Computed values

Calculations on an atomically thin sheet of RhGaSe3 (P2_1/m, No. 11) (1L) with r2SCAN+D3(BJ) yield an ionization energy of 5.78 eV.
With DFT-PBEsol, we obtain for TaTi2O6 (P-31m, No. 162) a mean atomic volume of 10.5 Å3/atom.
Calculations on Co2CuAl2 (I4/mmm, No. 139) with DFT-PBEsol yield a mean atomic volume of 11.8 Å3/atom.
Calculations on a (001)-oriented Cu2Al surface (Cmcm, No. 63) (6.4 Å thick film) with MACE-MPA-0 (machine-learned potential) yield a surface energy γ of 1.12 J/m^2.
Calculations on the (11-20) surface of BaCuBi (P-6m2) (4.6 Å film) with r2SCAN+SOC yield an ionization energy of 3.11 eV.
Calculations on Ir3Se2Te4 (C2/m, No. 12) with DFT-PBEsol yield a mean atomic volume of 22.0 Å3/atom.
With DFT-HSE06, we obtain for a neutral silicon-site vacancy (V_Si) (site 3 of 3) in Y2Co4Si3P (P4mm, No. 99) (calculated in a cell of 40 atoms) a density of states within about 0.4 eV of the Fermi energy of 0.330 states/eV per atom, a total spin moment per cell of 11.04 μB and a maximum site-projected spin moment of 1.596 μB.
With LAK, we obtain for Mg2GaAl2InO8 (Cm) a CBM effective mass of 0.33 mₑ.
Calculations on a neutral nitrogen-site vacancy (V_N) (site 1 of 3) in Ga6N5P (R3, No. 146) (calculated in a cell of 24 atoms) with DFT-PBEsol (remark: doubtful) yield a total spin moment per cell of 0.079 μB and a maximum site-projected spin moment of 0.008 μB.
With DFT-r2SCAN, we obtain for the neutral sulfur self-interstitial (S_i) in La6NSe3S2 (C2/m, No. 12) (calculated in a cell of 36 atoms) a maximum change in position of a host atom of 2.499 angstrom.
With MS1, we obtain for neutral aluminum on the phosphorus site (Al_P) (site 3 of 7) in In4Ga2AlP7 (Cm, No. 8) (vs. pure elements, 42 atoms/cell) (remark: doubtful: it includes the strain energy of another functional's geometry) a formation energy of 3.06 eV.
With DFT-PBEsol, we obtain for a (100)-oriented TiFePt2 surface (I4/mmm, No. 139) (5.8 Å thick film) (remark: doubtful) a magnetic moment of 0.54 μB/atom.
With DFT-HSE06, we obtain for an arsenic-on-sulfur substitution (As_S) (site 3 of 4) in Pb4Sn3S4Se3 (Cm, No. 8) (1 in every 12 substituted) (remark: doubtful: it includes the strain energy of another functional's geometry) a substitution energy of 1.18 eV.
With DFT-PBEsol, we obtain for a nitrogen-on-boron substitution (N_B) (next to 6 B) in boron carbide (B13C2) (7.69% N substitution) a density of states within about 0.4 eV of the Fermi energy of 0.073 states/eV per atom.
Calculations on a (010)-oriented Cs2Pb2STe2 surface (C2/m, No. 12) (5.2 Å thick film) with DFT-HSE06 yield an electron affinity (EA) of 1.56 eV.
Calculations on IrRh2Co5 (I4/mmm) with DFT-r2SCAN yield a magnetic moment of 1.58 μB/atom.
Calculations on ReCl2Br2 (Immm, No. 71) with DFT (LDA) yield a calculated occupied-unoccupied gap of 0.190 eV and a calculated largest gap near E_F of 0.226 eV.
With r2SCAN+D3(BJ), we obtain for a neutral S vacancy (3-fold site) in Rb2CaZn2S4 (C2/m) (36-atom cell, from the pure elements) a formation energy of 3.80 eV.
With DFT-HSE06, we obtain for Nb5Si2P (Fmmm, No. 69) a density of states within about 0.4 eV of the Fermi energy of 0.415 states/eV per atom.
Calculations on a neutral indium-site vacancy (V_In) (6-fold site) in BaIn4Sb2 (C2/m, No. 12) (vs. pure elements, 28 atoms/cell) with PET-OMAD-S (machine-learned potential) yield a formation energy of 0.56 eV.
Calculations on a (100)-oriented MgFe4Sn6 surface (I-42m, No. 121) (9.8 Å thick film) with BEEF-vdW yield a magnetic moment of 0.77 μB/atom.
Calculations on GaB2 (P6/mmm, No. 191) with OFR2 yield a calculated electronic band gap of 0.00 eV.
Calculations on a neutral interstitial boron atom (B_i) in Ti5Si3 (I4/mcm, No. 140) (supercell of 32 atoms, under silicon-rich conditions) with DFT (LDA) (remark: doubtful: it includes the strain energy of another functional's geometry) yield a formation energy of 0.27 eV.
Calculations on a (110)-oriented Cs2KRhCl6 surface (Fm-3m, No. 225) (7.4 Å thick film) with DFT-PBEsol yield a surface energy γ of 0.19 J/m^2.